1. unsupported 8-cation-layer (101) slab cleaved from ferroelectric o-ZrO$_2$ (Pca21), polar axis c, in-plane lattice relaxed, with areas as cut, with 1 × (OH⁻ added on the positive face and H⁺ added on the negative face) per 37 Å² cell: PBEsol on r²SCAN+rVV10 geometries (remark: not checked against measurements) surface formation energy (mean of both faces, relative to the crystal and free H2O at 0 K) 1.05 J/m2, relative energy (references: bulk monoclinic P21/c and free H$_2$O, 0 K) 356.4 meV per cation, polymorph energy of the bulk from which the slab was cut, measured from the monoclinic (P21/c) bulk 52.3 meV per cation
2. polar Pca2₁ HfO$_2$ containing B on 12.5% of cation sites together with compensating O-site vacancies on 3.12% of O sites, fully relaxed, single Hf$_{28}$B$_4$O$_{62}$ SQS: DFT (PBEsol) (remark: not checked against measurements) Hill average of the bulk modulus, K$_H$ 170 GPa, Hill shear modulus, G$_H$ 79 GPa
3. gaseous RuCp(dmpd), name: (cyclopentadienyl)(2,4-dimethylpentadienyl)ruthenium: ωB97M-V without VV10//ωB97X-D3(BJ) (remark: not checked against measurements) electronic contribution to the mean static polarizability 24.3 Å^3
4. Al at the Mo(001)/TiN(001) coincidence interface, ground-state solute site, one solute per 0.79 nm² of interface, lattice-matched at 8:9 surface cells with a 45° twist, TiN strained by -0.7% and -0.7%: r2SCAN meta-GGA (remark: an idealized interface, with no sites tried inside the TiN) distance from the Al solute to the nearest Mo atom 2.62 Å, distance from the Al solute to the nearest Ti atom 2.68 Å, distance from the Al solute to the nearest N atom 3.52 Å, net Bader charge of the Al solute 0.71 e, Al solute Voronoi volume 15.1 Å^3
5. CHCCHCCH(a) → CHCCH(a) + CHC(a) on the molybdenum (321) surface: optB88-vdW//rev-vdW-DF2 (remark: not checked against measurements) Δ$_r$E for separately adsorbed species -0.52 eV
6. gaseous RuMeF⁺, quartet, cation of: fluoro(methyl)ruthenium: ωB97X-D3(BJ) Hirshfeld charge of the ruthenium atom 1.00 e, total Hirshfeld charge of the methyl group 0.16 e, Hirshfeld charge of the fluorine atom -0.16 e, Hirshfeld spin population on the Ru atom 2.71, Hirshfeld spin population of the methyl group 0.02, Hirshfeld spin population on the F atom 0.27
7. monoclinic ordered Hf$_{0.5}$Zr$_{0.5}$O$_2$ in Pc, (Si$_\text{Hf}$ + C$_\text{O}$) complex, polar orthorhombic, layer-by-layer Hf/Zr ordering on (001), defect charge -2, O site (nearest neighbors: 2 Hf at 2.13–2.25 Å, 2 Zr at 2.13–2.26 Å): r2SCAN meta-GGA Bader charge of one Zr atom 2.8 Å from the defect center 2.52 e, Bader charge of one Hf atom 2.8 Å from the defect center 2.54 e, Bader charge of one O atom 3.0 Å from the defect center -1.29 e, Bader charge of one O atom 3.1 Å from the defect center -1.31 e, Bader charge of one O atom 3.2 Å from the defect center -1.36 e, Bader charge of one O atom 3.4 Å from the defect center -1.35 e
8. C$_2$H$_2$ adsorbed on Si(100)-(2×1) with one OH and one H per dimer, all OH on the same side of the row, coverage 0.85 per nm², reacted: 2 of its C on 1 Si, inserted into a surface bond, and in the surface 1 Si-Si bond opened: RPBE-D3//r²SCAN+rVV10 (remark: not checked against measurements; other products may be lower) energy change on reactive adsorption of the gas-phase molecule (negative if exothermic) -1.92 eV
9. hexagonal 4H polymorph of SrTiO$_3$, stress-free, space group Cmc21: r²SCAN+rVV10 (remark: not checked against measurements; the 4H hexagonal cell's phonons weren't tested) average Sr bond length 2.730 Å, Sr effective coordination number 9.7, average Ti bond length 1.930 Å, Ti effective coordination number 5.4
10. cubic HfRh$_3$B in Pm-3m: r²SCAN + Boltzmann transport with electron-phonon scattering (remark: this method missed its lab check on Hall coefficients for a constant mean free path; its Fermi surface is small, so slight doping could change this greatly; it has a gap, or nearly one, in some functional, so may be no metal; may not be converged) ordinary Hall coefficient R$_0$ in the weak-field limit at 295 K (negative for electron-like carriers) 18.4 ×10⁻¹⁰ m³/C, phonon-limited Hall mobility μ$_H$ at 295 K 24 cm² V⁻¹ s⁻¹
11. gaseous Ru(acac)3, name: tris(acetylacetonato)ruthenium: ωB97M-V without VV10//ωB97X-D3(BJ) magnitude of the dipole moment 0.85 D
12. zinc-blende BP in F-43m, As on B's site, neutral, 1e20 defects/cm³: PBEsol (partly with r²SCAN force constants) + T-matrix and Boltzmann transport (remark: the same calculation in r2SCAN missed its lab check; rough, as its electronic state depends on the k-points) relative decrease in lattice thermal conductivity κ$_L$ at 300 K 72 %, excess thermal resistivity at 300 K 5.2 m K/kW
13. Heusler Ni$_2$HfSn, cell and coordinates from the r²SCAN meta-GGA: DFT (PBEsol) mean Fermi velocity v$_F$ 4.56 ×10⁵ m/s
14. an O vacancy near the interface of SiO2 on Si0.75Ge0.25(110) strained to Si, 0.9 Å into the amorphous SiO2 from interface 2, at a site bonded to 2 Si: HISS (remark: one site in one model; shallow levels aren't counted) equilibrium defect charge state across the full band gap of Si$_{0.75}$Ge$_{0.25}$ 0.00 e
15. interstitial H in amorphous Ga-Zn oxide (Ga:Zn = 1:5), Fermi level at the conduction band minimum, against ½H2: DD-PBE0 (remark: a learned potential made the glass; not checked against measurements) SD over samples of the formation energy at the ground-state site, q = +1 0.13 eV, standard deviation of the per-sample minimum formation energy over sites for q = -1 (non-hydride configurations excluded at q = -1) 0.31 eV
16. reaction Ru(EtCp)2* → Ru(cyclo[C(CH2CH3)CCHCHCH])(EtCp)* + H* on Ru(10-15) precovered with 1.2 (EtCp) per nm², surface cell area 1.69 nm²: rev-vdW-DF2 stretched C-H bond length in the TS geometry (bond breaking) 1.49 Å, transition-state imaginary-mode wavenumber with immobile slab atoms, sign dropped 788 1/cm, q$_{Bader}$(ads) at the TS -0.59 e
17. La on Hf's site in a stack of orthorhombic Hf0.5Zr0.5O2 between TiN(111) electrodes with 5.6 more O per nm², 2.8 Å from the electrode's outer plane at interface 1, at a site bonded to 7 O, 6.3×10¹³ per cm²: LAK (remark: one site in one model) Bader charge transfer from defect to electrode, in electrons gained by the electrode -0.40, Bader charge on La 2.03 e
18. gaseous Al(O2CH)2⁺, singlet, cation of: bis(formato)aluminium: ωB97X-D3(BJ) zero-point energy correction 1.377 eV
19. OH-terminated amorphous Al$_2$O$_3$ (7.2 OH nm⁻²), reaction O-H* + MoCl5 → O-MoCl4* + HCl at a full inhibitor layer of (dimethylamino)trimethylsilane (bound by SiMe3(NMe2) + H* → SiC3H9* + C2H7N; 2.7 per nm²), at a gas pressure of 10 Pa, in a 1.11 nm² simulation cell: transition-state theory on optB88-vdW//r²SCAN+rVV10 (remark: not checked against measurements; one patch of a glass that a learned potential made; the slab has a lower form; with estimated vibrations) base-10 logarithm of the per-site net rate in s⁻¹ at 250 °C, assuming no competing reactions -4.3, base-10 logarithm of the per-site net rate in s⁻¹ at 400 °C, assuming no competing reactions -3.6, base-10 logarithm of the per-site net rate in s⁻¹ at 550 °C, assuming no competing reactions -3.1
20. isomerization of the cyclic adsorbate cyclo[CCHCHCHCH]* to ring-opened CHCHCHCHC* on Ir(111): RPBE//rev-vdW-DF2 transition-state energy relative to the adsorbed reactant 0.90 eV
21. cubic SiC (3C, F-43m) with 3.12% of the silicon atoms replaced by bismuth (1.5×10²¹ cm⁻³), regularly spaced neutral dopants, constrained to the pristine r2SCAN cell, no SO coupling: HSE06 on r²SCAN geometries (remark: not checked against measurements) number of free electrons donated by each dopant atom 1, theoretical forbidden energy gap of the dopant-free host 2.223 eV
22. isolated neutral C–Si diatomic system, zero of energy at infinitely separated atoms, lowest electronic state obtained: scalar-relativistic PBE0 (remark: not checked against measurements) pair potential V(r) at r = 0.7 Å 85.77 eV, pair potential V(r) at r = 0.8 Å 54.87 eV, pair potential V(r) at r = 0.9 Å 34.82 eV, pair potential V(r) at r = 1 Å 20.78 eV, pair potential V(r) at r = 1.1 Å 11.05 eV, pair potential V(r) at r = 1.2 Å 4.642 eV
23. tetragonal lutetium tetraboride in P4/mbm, cell and coordinates from the r²SCAN meta-GGA: r2SCAN meta-GGA ballistic conductance per unit area across the (001) plane 0.358 ×10¹⁵ S/m², ballistic conductance per unit area across the (100) plane 0.215 ×10¹⁵ S/m², ballistic conductance per unit area across the (110) plane 0.209 ×10¹⁵ S/m², ballistic conductance per unit area across the (101) plane 0.323 ×10¹⁵ S/m², ballistic conductance per unit area across the (111) plane 0.300 ×10¹⁵ S/m²
24. amorphous InGaZnO4 (cooled at 270 K/ps), O atom (bonded to 1 In and 2 Ga; 1.66 Å from the defect) at interstitial H (charge +1; as a hydroxyl; nearest metals Zn at 2.3 Å, Zn at 2.4 Å, Ga at 2.5 Å, Ga at 2.8 Å and In at 3.2 Å): r2SCAN meta-GGA (remark: such values missed their lab check; a learned potential made the glass) C_Q (e²qQ/h) of ¹⁷O 5.12 MHz, quadrupolar asymmetry parameter η$_Q$ 0.30
25. CH4 adsorbed on Si-terminated NiSi2(111): detailed balance with unit sticking on optB88-vdW//rev-vdW-DF2 (remark: the same calculation in rev-vdW-DF2 missed its lab check on binding energies) log10 k$_{des}$ (s⁻¹) at 200 °C 10.9, log10 k$_{des}$ (s⁻¹) at 300 °C 11.0, log10 k$_{des}$ (s⁻¹) at 400 °C 11.0
26. wz-CoO(0001) with 5.7 bridging OH nm⁻², as a model of the native oxide on cobalt, reaction Ru(EtCp)2 → C14H17Ru* + H* (by C-H scission; Ru(EtCp)2 = bis(ethylcyclopentadienyl)ruthenium) at a full inhibitor layer of butanethiol (bound by BuSH + OH* → C4H9S* + H2O; 5.7 per nm²), at a gas pressure of 10 Pa, in a 1.40 nm² simulation cell: transition-state theory on HSE06-D3(BJ)//r²SCAN+rVV10 (remark: not checked against measurements; from a constrained structure, not a true saddle; with estimated vibrations) E$_a$(from adsorbed state, 250 °C) in the Arrhenius rate law 6.65 eV, common logarithm of the forward reaction rate coefficient (per second, from the adsorbed state) at 250 °C -50.9, lg of the reactive collision probability at the surface at 250 °C -65.8
27. anatase titania, Ni$_\text{Ti}$, ground-state configuration in each charge state: r2SCAN meta-GGA (remark: not checked against measurements) trap level E$_t$ − E$_v$ (−1/−2) 1.28 eV, pressure coefficient of ε(-1/-2) − E$_V$ 24 meV/GPa, rate of change with pressure of E$_C$ − E$_T$ for the (-1/-2) level -27 meV/GPa
28. O dangling bond with one Si back-bond near the SiO$_2$/Si(001) interface (model 2), 3.8 Å into the amorphous SiO$_2$ from interface 2, E$_F$ at the VBM of Si, vs. H$_2$ molecules: HISS (remark: one site in one model; not checked against measurements) E$_{form}$(q = 0) with respect to the H-passivated site 3.20 eV
29. gas-phase abstraction reaction of H atoms with SiH$_3$I to give SiH$_3$ and HI: CCSD(T)//ωB97X-D3(BJ) heat of reaction ΔH at 298 K 10.6 kJ mol⁻¹
30. zinc blende Si$_{0.5}$Ge$_{0.5}$, Mn$_\text{i}$, ordered alloy, lowest-energy configuration for each charge state: HSE06 hybrid DFT (remark: the spin is unsure; a charge isn't stable at this strain; not checked against measurements) thermodynamic transition level +1/0 above the valence band edge for +2% biaxial strain on (001), in the most stable defect orientation 0.846 eV
31. rupture of the Si–N linkage of SiH(OH)$_2$–NHSiH$_3$ (a molecular model of silicon nitride) by HF and H$_3$O⁺ acting together in water, 3 additional explicit water molecules, 1 M preassociated etchant, associative pathway: LC-ωPBE-D3(BJ)/SMD//B3LYP-D4 (remark: this method missed its lab check; the change with temperature is unreliable; ωB97M-V's Si-N barriers are far below those from measured etch rates) log10 k (Eyring, per bond, k in s⁻¹, 80 °C, 1 M preassociated etchant) 6.9
32. loss of SiCl$_3$ from adsorbed cyclo[C(CH$_2$CH$_3$)(SiCl$_3$)CHCHCHCH] to give EtCp(ads) and SiCl$_3$(ads) on CsCl-type RuSi(110) with a terminating layer of Ru and Si: rev-vdW-DF2 (remark: this method missed its lab check; a much lower path may exist) transition-state energy relative to the adsorbed reactant 1.31 eV, transition-state energy relative to the gas-phase reactant 0.31 eV